the aqueous cleavage of the Ge-H bond of Ge(SiH3)2(OH)-H (a cluster model of SiGe) by OH⁻, 3 further explicit waters, etchant at 1 mol/L, a second alternative to the lowest path found, direct path with no adduct; LC-ωPBE-D3(BJ)/SMD//B3LYP-D4 (remark: this method missed its lab check; ωB97M-V's barriers for Ge and SiGe are far above those from measured etch rates); Gibbs energy barrier at 25 °C (largest rise from the reactants or any minimum reached first) 113.7 kJ/mol
wet-etch step in which HF in water breaks the Ge-Sn bond of the GeSn cluster model GeF3-SnH3, 3 additional explicit waters, etchant concentration 1 mol/L, associative mechanism, alternative to the lowest-energy path located; ωB97M-V/SMD//B3LYP-D4 (remark: this method missed its lab check; rough, as a constrained structure stands in for a saddle); Gibbs energy barrier at 25 °C (largest rise from the reactants or any minimum reached first) 191.1 kJ/mol
aqueous reaction between the HF2⁻ anion and SiH3-Cl that breaks the Si–Cl bond, 3 added explicit waters, c(etchant) = 1 mol/L, along the associative path; DLPNO-CCSD(T)/CBS//B3LYP-D4 plus ωB97M-V/SMD solvation (remark: this method missed its lab check; rough, as its top isn't a saddle); Gibbs energy barrier at 25 °C (largest rise from the reactants or any minimum reached first) 26.3 kJ/mol; log10 of the Eyring rate per bond in s⁻¹ (25 °C, 1 mol/L of etchant) 8.2
H3PO4-promoted Si–O hydrolysis in water of Si(OSiH3)(CH3)2-OSiH3 (a cluster model of low-k organosilicate glass), reactants plus 3 explicit H2O, etchant conc. 1 M, direct non-adduct route; ωB97M-V/C-PCM//B3LYP-D4 (remark: this method missed its lab check); Gibbs energy barrier at 25 °C (largest rise from the reactants or any minimum reached first) 112.9 kJ/mol; log10 of the Eyring rate per bond in s⁻¹ (25 °C, 1 mol/L of etchant) -7.0
F⁻-induced Si–O bond scission in Si(CH3)2F–OSiH3 (low-k SiCOH cluster model) in aqueous solution, 3 added explicit waters, c(etchant) = 1 mol/L, along the associative path; ωB97M-V/SMD//B3LYP-D4 (remark: this method missed its lab check); Gibbs energy barrier at 25 °C (largest rise from the reactants or any minimum reached first) 72.0 kJ/mol; log10 of the Eyring rate per bond in s⁻¹ (25 °C, 1 mol/L of etchant) 0.2; log10 of the second-order Eyring rate constant per bond in L mol⁻¹ s⁻¹ (25 °C, dilute limit) 0.2
Si–N bond cleavage in the silicon nitride cluster model Si(NH2)2F-NHSiH3 by two HF molecules in aqueous solution, 3 additional explicit water molecules, 1 M preassociated etchant, associative pathway; ωB97M-V/C-PCM//B3LYP-D4 (remark: this method missed its lab check; probably overstates the barrier, as another protonated group would leave first; ωB97M-V's Si-N barriers are far below those from measured etch rates); Gibbs energy barrier at 25 °C (largest rise from the reactants or any minimum reached first) 46.8 kJ/mol; log10 of the Eyring rate per bond in s⁻¹ (25 °C, 1 mol/L of preassociated etchant) 4.6
Ge–Si bond oxidation in Ge(GeH3)(SiH3)(OH)-SiH3 (SiGe model cluster) by aqueous HO2⁻, with 3 extra water molecules treated explicitly, 1 mol L⁻¹ etchant, oxidation via a multistep mechanism; PBE0-D3(BJ)/SMD//B3LYP-D4 (remark: this method missed its lab check; ωB97M-V's barriers for Ge and SiGe are far above those from measured etch rates); Gibbs energy barrier at 25 °C (largest rise from the reactants or any minimum reached first) 39.5 kJ/mol; log10 of the Eyring rate per bond in s⁻¹ (25 °C, 1 mol/L of etchant) 5.9
the aqueous cleavage of the Si-Si bond of SiH2(SiH3)-SiH3 (a cluster model of silicon) by water (helped by H3PO4), 3 further explicit waters, etchant at 1 mol/L, direct path with no adduct; ωB97M-V/C-PCM//B3LYP-D4 (remark: this method missed its lab check); Gibbs energy barrier at 25 °C (largest rise from the reactants or any minimum reached first) 151.4 kJ/mol; log10 of the Eyring rate per bond in s⁻¹ (25 °C, 1 mol/L of etchant) -13.7
aqueous cleavage of the Ge-H bond of GeH(GeH3)2-H (a cluster model of germanium) by HO2⁻ (keeping its O-O bond), adduct-free direct alternative to the lowest reaction path identified, at 1 M etchant with 3 more explicit waters; ωB97M-V/C-PCM//B3LYP-D4 (remark: this method missed its lab check; ωB97M-V's barriers for Ge and SiGe are far above those from measured etch rates); Gibbs energy barrier at 25 °C (largest rise from the reactants or any minimum reached first) 129.1 kJ/mol
the aqueous cleavage of the Si-N bond of Si(CH3)2(NH2)-NHSiH3 (a cluster model of SiCN) by OH⁻, 3 further explicit waters, etchant at 1 mol/L, associative path; ωB97M-V/SMD//B3LYP-D4 (remark: this method missed its lab check; ωB97M-V's Si-N barriers are far below those from measured etch rates); Gibbs energy barrier at 25 °C (largest rise from the reactants or any minimum reached first) 85.1 kJ/mol; log10 of the Eyring rate per bond in s⁻¹ (25 °C, 1 mol/L of etchant) -2.1; log10 of the second-order Eyring rate constant per bond in L mol⁻¹ s⁻¹ (25 °C, dilute limit) -2.1
Si-Si bond breaking by HO2⁻ in water via the O-O-preserving pathway for silicon modeled as a Si(OH)3-SiH3 cluster, 3 added explicit waters, c(etchant) = 1 mol/L, along the associative path; DLPNO-CCSD(T)/CBS//B3LYP-D4 plus ωB97M-V/SMD solvation (remark: this method missed its lab check); Gibbs energy barrier at 25 °C (largest rise from the reactants or any minimum reached first) 49.5 kJ/mol; log10 of the Eyring rate per bond in s⁻¹ (25 °C, 1 mol/L of etchant) 4.1
splitting of the Si–Si bond of the SiGeSn model cluster Si(SiH3)(SnH3)(OH)-SiH3 on reaction with the F⁻ anion under aqueous conditions, 3 added explicit waters, c(etchant) = 1 mol/L, along the associative path; PBE0-D3(BJ)/SMD//B3LYP-D4 (remark: this method missed its lab check); Gibbs energy barrier at 25 °C (largest rise from the reactants or any minimum reached first) 77.9 kJ/mol; log10 of the Eyring rate per bond in s⁻¹ (25 °C, 1 mol/L of etchant) -0.9
the aqueous cleavage of the Ge-O bond of Ge(OH)3-OGeH3 (a cluster model of GeO2) by H2O2 (keeping its O-O bond), 3 further explicit waters, etchant at 1 mol/L, associative path; LC-ωPBE-D3(BJ)/SMD//B3LYP-D4 (remark: this method missed its lab check); Gibbs energy barrier at 25 °C (largest rise from the reactants or any minimum reached first) 58.9 kJ/mol; log10 of the Eyring rate per bond in s⁻¹ (25 °C, 1 mol/L of etchant) 2.5
aqueous cleavage of the Si-O bond of Si(OSi(OH)3)2F-OSi(OH)3 (a cluster model of SiO2) by water (helped by H3PO4), 3 added explicit waters, c(etchant) = 1 mol/L, along the associative path; PBE0-D3(BJ)/SMD//B3LYP-D4 (remark: this method missed its lab check); Gibbs energy barrier at 25 °C (largest rise from the reactants or any minimum reached first) 65.4 kJ/mol; log10 of the Eyring rate per bond in s⁻¹ (25 °C, 1 mol/L of etchant) 1.3
Ge–Si bond oxidation by H2O2 in aqueous solution for the Ge(OSiH3)3-SiH3 cluster model of SiGe beneath its native oxide, with 3 extra water molecules treated explicitly, 1 mol L⁻¹ etchant, oxidation via a multistep mechanism; r²SCAN-D4/SMD//B3LYP-D4 (remark: this method missed its lab check; ωB97M-V's barriers for Ge and SiGe are far above those from measured etch rates); Gibbs energy barrier at 25 °C (largest rise from the reactants or any minimum reached first) 63.2 kJ/mol; log10 of the Eyring rate per bond in s⁻¹ (25 °C, 1 mol/L of etchant) 1.7
the aqueous cleavage of the Si-N bond of Si(OSiH3)3-NHSiH3 (a cluster model of silicon oxynitride) by HF2⁻, 3 further explicit waters, etchant at 1 mol/L, associative path; LC-ωPBE-D3(BJ)/SMD//B3LYP-D4 (remark: this method missed its lab check; ωB97M-V's Si-N barriers are far below those from measured etch rates); Gibbs energy barrier at 25 °C (largest rise from the reactants or any minimum reached first) 54.0 kJ/mol; log10 of the Eyring rate per bond in s⁻¹ (25 °C, 1 mol/L of etchant) 3.3
the aqueous cleavage of the Si-N bond of Si(OPO(OH)2)(OH)2-NHSiH3 (a cluster model of nitride in phosphoric acid) by HF2⁻, 3 further explicit waters, etchant at 1 mol/L, an alternative to the lowest path found, associative path; ωB97M-V/SMD//B3LYP-D4 (remark: this method missed its lab check; ωB97M-V's Si-N barriers are far below those from measured etch rates); Gibbs energy barrier at 25 °C (largest rise from the reactants or any minimum reached first) 30.7 kJ/mol
wet-etch step in which HF in water breaks the Si-O bond of the SiO2 cluster model Si(OSiH3)(OH)F-OSiH3, 3 added explicit waters, c(etchant) = 1 mol/L, along the associative path; r²SCAN-D4/SMD//B3LYP-D4 (remark: this method missed its lab check); Gibbs energy barrier at 25 °C (largest rise from the reactants or any minimum reached first) 40.9 kJ/mol; log10 of the Eyring rate per bond in s⁻¹ (25 °C, 1 mol/L of etchant) 5.6
Si(CH3)(OH)2–OSiH3 + NH3 (aqueous Si–O cleavage, low-k organosilicate cluster model), 3 added explicit waters, c(etchant) = 1 mol/L, along the associative path; r²SCAN-D4/SMD//B3LYP-D4 (remark: this method missed its lab check); Gibbs energy barrier at 25 °C (largest rise from the reactants or any minimum reached first) 100.4 kJ/mol; log10 of the Eyring rate per bond in s⁻¹ (25 °C, 1 mol/L of etchant) -4.8
the aqueous cleavage of the Ge-H bond of GeH(GeH3)2-H (a cluster model of germanium) by HF2⁻, 3 further explicit waters, etchant at 1 mol/L, direct path with no adduct; ωB97M-V/C-PCM//B3LYP-D4 (remark: this method missed its lab check; ωB97M-V's barriers for Ge and SiGe are far above those from measured etch rates); Gibbs energy barrier at 25 °C (largest rise from the reactants or any minimum reached first) 140.2 kJ/mol; log10 of the Eyring rate per bond in s⁻¹ (25 °C, 1 mol/L of etchant) -11.8
silicon nitride wet-etch step in which water, aided by H3PO4, cleaves the Si-N bond of the model cluster Si(NH2)2(OH)-NH2 in aqueous solution, 3 added explicit waters, c(etchant) = 1 mol/L, along the associative path; PBE0-D3(BJ)/SMD//B3LYP-D4 (remark: this method missed its lab check; ωB97M-V's Si-N barriers are far below those from measured etch rates); Gibbs energy barrier at 25 °C (largest rise from the reactants or any minimum reached first) 35.6 kJ/mol; log10 of the Eyring rate per bond in s⁻¹ (25 °C, 1 mol/L of etchant) 6.6
Si–H bond cleavage in the silicon cluster model SiH(SiH3)2-H by OH⁻ in aqueous solution, no further explicit waters, etchant at 1 mol/L, associative path; ωB97M-V/SMD//B3LYP-D4 (remark: this method missed its lab check; with so few waters the separated reactants lie too high, so the etchant seems too reactive); Gibbs energy barrier at 25 °C (largest rise from the reactants or any minimum reached first) 40.6 kJ/mol; log10 of the Eyring rate per bond in s⁻¹ (25 °C, 1 mol/L of etchant) 5.7
the aqueous cleavage of the Si-N bond of Si(NH2)2(OH)-N(SiH3)2 (a cluster model of silicon nitride) by HF, 3 further explicit waters, etchant at 1 mol/L, associative path; PBE0-D3(BJ)/SMD//B3LYP-D4 (remark: this method missed its lab check; probably overstates the barrier, as another protonated group would leave first; another path, with a much lower barrier, may be taken instead; ωB97M-V's Si-N barriers are far below those from measured etch rates); Gibbs energy barrier at 25 °C (largest rise from the reactants or any minimum reached first) 69.3 kJ/mol; log10 of the Eyring rate per bond in s⁻¹ (25 °C, 1 mol/L of etchant) 0.7
the aqueous cleavage of the Si-N bond of Si(OH)3-N(SiH3)2 (a cluster model of silicon nitride) by HF with HCl, 3 further explicit waters, etchant at 1 mol/L, its parts already together, associative path; r²SCAN-D4/SMD//B3LYP-D4 (remark: this method missed its lab check; ωB97M-V's Si-N barriers are far below those from measured etch rates); Gibbs energy barrier at 25 °C (largest rise from the reactants or any minimum reached first) 53.5 kJ/mol; log10 of the Eyring rate per bond in s⁻¹ (25 °C, 1 mol/L of preassociated etchant) 3.4
the aqueous oxidation of the Si-Ge bond of Si(GeH3)3-GeH3 (a cluster model of SiGe) by HO2⁻, 3 further explicit waters, etchant at 1 mol/L, multistep oxidation; ωB97M-V/SMD//B3LYP-D4 (remark: this method missed its lab check; ωB97M-V's barriers for Ge and SiGe are far above those from measured etch rates); Gibbs energy barrier at 25 °C (largest rise from the reactants or any minimum reached first) 71.1 kJ/mol; log10 of the Eyring rate per bond in s⁻¹ (25 °C, 1 mol/L of etchant) 0.3; log10 of the second-order Eyring rate constant per bond in L mol⁻¹ s⁻¹ (25 °C, dilute limit) 0.3
SiH2(OH)-Si(OH)3 + HO2⁻ reaction in water (Si–Si bond oxidation, silicon cluster model), with 3 extra water molecules treated explicitly, 1 mol L⁻¹ etchant, oxidation via a multistep mechanism; r²SCAN-D4/SMD//B3LYP-D4 (remark: this method missed its lab check); Gibbs energy barrier at 25 °C (largest rise from the reactants or any minimum reached first) 20.0 kJ/mol; log10 of the Eyring rate per bond in s⁻¹ (25 °C, 1 mol/L of etchant) 9.3
wet-etch step in which HF in water breaks the Ge-Si bond of the SiGe cluster model GeF3-SiH3, 3 additional explicit waters, etchant concentration 1 mol/L, associative mechanism, alternative to the lowest-energy path located; ωB97M-V/SMD//B3LYP-D4 (remark: this method missed its lab check; ωB97M-V's barriers for Ge and SiGe are far above those from measured etch rates); Gibbs energy barrier at 25 °C (largest rise from the reactants or any minimum reached first) 182.4 kJ/mol
OH⁻ attack on a GaCl2(H2O)-PH2 cluster representing GaP with Ga–P bond rupture in aqueous medium, 3 further explicit waters, etchant at 1 mol/L, an alternative to the lowest path found, hydrolysis; r²SCAN-D4/SMD//B3LYP-D4 (remark: this method missed its lab check; the metal has fewer neighbors than in many solids, so may react far more easily than its film; the metal may hold too few waters; ωB97M-V's barriers on metals are below measured ones); Gibbs energy barrier at 25 °C (largest rise from the reactants or any minimum reached first) 95.4 kJ/mol
Ge–Si bond oxidation in GeH2(SiH3)-SiH3 (SiGe model cluster) by aqueous HO2⁻, 1 further explicit water, etchant at 1 mol/L, multistep oxidation; LC-ωPBE-D3(BJ)/SMD//B3LYP-D4 (remark: this method missed its lab check; with so few waters the separated reactants lie too high, so the etchant seems too reactive; ωB97M-V's barriers for Ge and SiGe are far above those from measured etch rates); Gibbs energy barrier at 25 °C (largest rise from the reactants or any minimum reached first) 59.1 kJ/mol; log10 of the Eyring rate per bond in s⁻¹ (25 °C, 1 mol/L of etchant) 2.4
aqueous cleavage of the Si-F bond of SiF3-F by HO2⁻ (keeping its O-O bond), 3 added explicit waters, c(etchant) = 1 mol/L, along the associative path; ωB97M-V/C-PCM//B3LYP-D4 (remark: this method missed its lab check); Gibbs energy barrier at 25 °C (largest rise from the reactants or any minimum reached first, even off the path) 68.4 kJ/mol; log10 of the Eyring rate per bond in s⁻¹ (25 °C, 1 mol/L of etchant) 0.8
the aqueous cleavage of the Si-N bond of Si(NH2)2F-NHSiH3 (a cluster model of silicon nitride) by OH⁻ with N(CH3)4⁺, 3 further explicit waters, etchant at 1 mol/L, its parts already together, associative path; LC-ωPBE-D3(BJ)/SMD//B3LYP-D4 (remark: this method missed its lab check; probably overstates the barrier, as another protonated group would leave first; ωB97M-V's Si-N barriers are far below those from measured etch rates); Gibbs energy barrier at 25 °C (largest rise from the reactants or any minimum reached first, even off the path) 48.7 kJ/mol; log10 of the Eyring rate per bond in s⁻¹ (25 °C, 1 mol/L of preassociated etchant) 4.3
wet-etch step in which HCl in water breaks the Al-N bond of the AlN cluster model Al(OH)2(H2O)-NHAl(OH)2(H2O), with 3 extra waters treated explicitly, 1 mol L⁻¹ preassembled etchant, metal first coordinates the incoming group; ωB97M-V/SMD//B3LYP-D4 (remark: this method missed its lab check; the metal has fewer neighbors than in many solids, so may react far more easily than its film; the metal may hold too few waters; ωB97M-V's barriers on metals are below measured ones; forms with a further bridge, which can be much lower, were left out); Gibbs energy barrier at 25 °C (largest rise from the reactants or any minimum reached first) 54.0 kJ/mol; log10 of the Eyring rate per bond in s⁻¹ (25 °C, 1 mol/L of preassociated etchant) 3.3